Simulation summary

DFT (r2SCAN) run on Ca2 N4 Pu1 Zr1 (space group P2/m, monoclinic) finished: volume per atom = 14.2 Å^3/atom
DFT (r2SCAN) run on Ni2 Pd4 Zn1 (space group C2/m, monoclinic) finished: volumetric mass density = 10.6 g cm⁻³
DFT (r2SCAN) run on Cl1 Dy1 S1 (space group P2_1/c, monoclinic) finished: electron effective mass = 1.30 m0
DFT (r2SCAN) run on Ca1 Si3 (space group I4/mmm, tetragonal) finished: resistivity × MFP, worst axis = 40.9 ×10⁻¹⁶ Ω m²
DFT (r2SCAN) run on Mg3Ag5 (space group Cmmm) finished: Bader volume averaged over Mg sites = 6.2 Å³, Bader volume averaged over Ag sites = 24.7 Å³
DFT (r2SCAN) run on Na2ZrSi4O11·2H2O (space group P21/c) finished: average QTAIM charge of Na = 0.90 e, average QTAIM charge of Zr = 2.78 e, average QTAIM charge of H = 0.62 e, average QTAIM charge of Si = 3.34 e, average QTAIM charge of O = -1.57 e
r2SCAN+rVV10 run on As1 P1 Te2 Y4 (space group P2/m, monoclinic) finished: K_0 = 77 GPa
r2SCAN+rVV10 run on As1 Cl3 F6 Te1 (space group P2_1/c, monoclinic) finished: As 4s electron count per atom (filled states) = 0.6, centre of gravity of the occupied As 4s states with respect to the top of the valence band = -9.52 eV, As 4p electron count per atom (filled states) = 0.9, centre of gravity of the occupied As 4p states with respect to the top of the valence band = -5.74 eV, Te 5s electron count per atom (filled states) = 1.8, centre of gravity of the occupied Te 5s states with respect to the top of the valence band = -9.95 eV
DFT (r2SCAN) run on Mn4 Pt1 Ta1 (space group F-43m, cubic) finished: largest spin magnetic moment in an atom-centered sphere = 2.81 μ_B, energy change from the most favourable altermagnetic order to the most favourable competing order = -40 meV per magnetic atom
r2SCAN+U+rVV10 run on Cl5 In2 V1 (space group Imm2, orthorhombic) finished: ΔE_f = -1.15 eV atom⁻¹
r2SCAN shifted to the HSE06 gap run on Al1 As1 O4 (space group C222_1, orthorhombic) finished: refractive index in the long-wavelength limit = 1.55, ion-clamped dielectric constant = 2.39, refractive index at a wavelength of 589 nm = 1.56, long-wavelength birefringence = 0.016, birefringence at 589 nm = 0.017, Abbe coefficient = 64 [experimental value: Al1 As1 O4 (trigonal, P3121): refractive index = 1.596 (at 589.6 nm)]
DFT (r2SCAN) run on B1 Mo4 Si1 (space group P4/mcc, tetragonal) finished: Mo 4d contribution to N(E_F) in states per eV per Mo atom = 0.89, Si 3p contribution to N(E_F) in states per eV per Si atom = 0.11, B 2p contribution to N(E_F) in states per eV per B atom = 0.11